Simulation summary

compound, case, method, remark, ²⁷Al principal hyperfine constant Aii (smallest in magnitude) [MHz], intermediate-magnitude principal component of A(²⁷Al) [MHz], principal ²⁷Al hyperfine coupling of largest magnitude [MHz]
α-Al₂O₃, "silicon substituting for aluminum, charge 0, spin 1/2, about C3 symmetry, nucleus: Al with 6 O at 1.84 to 1.98 Å, 3.37 Å from the atom with the most spin, mean of 3 alike", HSE06 hybrid DFT, this charge is never the stable one; the isotropic part lacks core polarization, 12.8, 13.0, 15.7